First-principles data

Q: What does DFT-LDA give for CoGe₂ (Cmce, #64) (+5.4% shear strain between [001] and [100])?
A: The average DOS within approximately ±0.4 eV of the Fermi level is 0.482 states/eV per atom.